First-principles data

Crystal	Symmetry	Case	Theory	Remark	Result
pristine Mo(110)	-	Cl atom (bonded to 3 Mo of the surface) of the adsorbed product of the step SiCl4 → SiCl3* + Cl*, coverage 0.89 per nm²	r2SCAN ΔSCF on r2SCAN+rVV10 geometries	not checked against measurements; the product may have lower forms	ΔBE(Cl 2p3/2) vs. Cl bonded to Si in SiCl4(g) (adsorbate-free surface work function Φ added) -2.69 eV; Cl 2p3/2 binding-energy shift excluding final-state relaxation, relative to Cl bound to Si in gaseous SiCl4 and aligned to the vacuum level by adding the adsorbate-free work function 0.55 eV; final-state contribution to the Cl 2p3/2 core-level shift relative to Cl bonded to Si in gas-phase SiCl4, with the work function of the adsorbate-free surface added -3.24 eV
clean TiN(100) slab	-	Ga atom (bonded to 3 C, and to N of the surface) of intact adsorbed GaMe3, coverage 0.86 per nm²	PBEsol ΔSCF on r2SCAN+rVV10 geometries	its lab check passed, but had no case like this; its calibration, in a metal, may not carry over; the hole is probably overscreened in this small cell	Ga 2p3/2 core-electron binding energy (CEBE) from E_F on a scale anchored to one measured line 1117.22 eV
methylated amorphous SiO2 (a model of SiOCH), with 2.8 Si-CH3 and 1.4 OH per nm², carrying the product of O-H* + Ru(dmbd)(CO)3 → O-Ru(CO)3(dmbd·H)*	-	reaction Ru(CO)3(dmbd·H)* + H2 → RuH(CO)3(dmbd·H)* + H* (with that H on an atom that held the fragment), 1.45 nm² cell	r2SCAN+rVV10	not checked against measurements; one patch of a glass that a learned potential made; the slab may have a lower form	ΔE‡ (from the adsorbed state) 1.21 eV; energy of the transition state with respect to the separated reactants 1.14 eV; reaction energy from the separated reactants to the adsorbed products 0.38 eV
rhombohedral ZnInGaO4	R3m, no. 160	vanadium incorporated on the Zn sublattice, ordered model, charge +3, no free-carrier scattering, 1e20 defects/cm³, averaged over directions	r2SCAN + T-matrix and Boltzmann transport	this method missed its lab check on dopants that give free carriers; the real, disordered material conducts heat much less well	LTC at 300 K with the defect modelled solely by its mass difference ΔM 24.5 W/(m K)
beta-Ga2O3	C2/m	Pt on Ga's site, in its lowest form at each charge	r2SCAN	the supercell may bias an open shell's anisotropy; not checked against measurements	algebraically smallest eigenvalue of P_ij, the elastic dipole tensor, in the 0 charge state (positive if the crystal expands) 4.7 eV; intermediate principal elastic dipole component, charge 0 (sign convention: positive = expansive) 5.8 eV; largest eigenvalue of the defect force-dipole tensor at charge 0 (positive when the defect expands the lattice) 12.0 eV
gaseous FeO⁻	-	quartet, anion of: iron monoxide	PBE0-D3(BJ)//ωB97X-D3(BJ)	-	ΔE_elec(sextet − quartet) 0.06 eV
a-In–Ga–Zn–O with cation ratio In:Ga:Zn = 2:2:1	-	O atom (of a hydroxyl; neighbours In at 2.20 Å (which has 5 O), In at 2.32 Å (4 O), In at 2.33 Å (6 O); H at 1.021 Å; 1.02 Å from the defect) at interstitial H (charge -1; as a hydroxyl; nearest metals In at 2.5 Å, In at 2.7 Å, Ga at 2.8 Å, In at 2.8 Å and In at 2.9 Å)	HSE06 on r2SCAN geometries	such values missed their lab check; a learned potential made the glass; metals trap two of the electrons, and in HSE06 such forms are almost never as stable as charge +1; the sign means little, as η is near 1	C_Q(¹⁷O) 3.11 MHz; quadrupolar asymmetry parameter η_Q 0.90
wet-etch step in which aqueous OH⁻ breaks the Si-Ge bond of the SiGe cluster model SiH(OH)2-GeH3	-	3 further explicit waters, etchant at 1 mol/L, associative path	DLPNO-CCSD(T)/CBS//B3LYP-D4 plus ωB97M-V/SMD solvation	this method missed its lab check	free energy of the pre-reaction complex with respect to the isolated reactants at 25 °C -9.9 kJ mol⁻¹; Gibbs energy of activation Δ‡G for TS1 measured from the isolated reactants (formation of the Si-O bond, 25 °C) 39.5 kJ mol⁻¹; Gibbs free energy of the first intermediate (adduct) relative to the separated reactants at 25 °C 3.2 kJ mol⁻¹; ΔG of the second intermediate vs. separated reactants (bond broken, new group bound to the center, 25 °C) -46.9 kJ mol⁻¹; ΔG‡ for H transfer via TS3 measured from the separated reactants at 25 °C -20.5 kJ mol⁻¹; ΔG of the product complex vs. separated reactants (25 °C) -109.9 kJ mol⁻¹
Ir	Fm-3m	Ag on Ir's site at the top of the slip by 1/6[11-2] on (111)	RPBE on r2SCAN geometries	not checked against measurements	E_seg at the site nearest the fault plane, negative for binding -0.297 eV
polar Pca2₁ ZrO2 containing Dy on 18.8% of cation sites together with compensating O-site vacancies on 4.69% of O sites	-	stress-free, one quasi-random Zr26Dy6O61 cell	HSE06	not checked against measurements; the polar phase is strongly distorted; a more distorted form of the stress-free polar phase is lower	ε_∞ (mean) 4.48
cubic Al3Sc	Pm-3m, no. 221	magnesium on the aluminum sublattice at an SISF on (111), with a shift of 1/3[-1-12]	r2SCAN	-	magnesium Bader net charge at the nearest site to the fault plane 1.47 e; nearest-neighbour distance of Mg at the site closest to the fault plane 2.821 Å; net atomic charge of Mg from Bader analysis, far from the fault 1.47 e; d_NN(Mg) far from the fault 2.903 Å; defect relaxation volume away from the fault, in the bulk-like region 5.8 Å^3
the gas-phase dissociation NMe3 → NMe2 + CH3	-	parent molecule: trimethylamine	r2SCAN-D4//ωB97X-D3(BJ)	not checked against measurements	D_0 2.89 eV
benzene adsorbed on bare NiAl(110)	-	coverage 1.08 per nm², intact	r2SCAN+rVV10	-	deformation energy of the surface 0.00 eV; distortion energy of the adsorbate, E_dist,ads 0.00 eV; interaction energy between the distorted adsorbate and distorted surface -0.52 eV; non-local van der Waals contribution to the adsorption energy -0.34 eV
Ge (Fd-3m) with Te on 0.463% of the Ge sites (2.0×10²⁰ cm⁻³)	-	periodic array of neutral dopants, at the undoped r2SCAN lattice, no spin-orbit coupling, conduction band edge taken at L	LAK on r2SCAN geometries	not checked against measurements; its carriers are neither clearly free nor bound	doping-induced valence band edge shift (aligned at the host cores) -0.028 eV; valence-band-edge spectral weight after doping 99 %; fraction of the valence band edge state on tellurium 0.6 %; difference in valence band edge energy between spin channels (minority minus majority) 0.001 eV; CBM shift upon doping, with host-core alignment -0.058 eV; Bloch character retained by the conduction band edge 90 %
gas-phase reaction Zr(MeCp)(OEt)3 → Zr(MeCp)(OEt)2 + OEt	-	-	ωB97M(2)//PBE0-D3(BJ)	not checked against measurements	reaction enthalpy for bond cleavage at 298 K 448.2 kJ mol⁻¹
gallium-doped silicon (Fd-3m) with a substitutional dopant concentration of 7.7×10²⁰ cm⁻³ (1.56 at.%)	-	periodic array of neutral dopants, at the undoped r2SCAN lattice, no spin-orbit coupling	r2SCAN	not checked against measurements	E_VBM − E_F 0.246 eV; distance of the Fermi level below the bottom of the conduction band 0.955 eV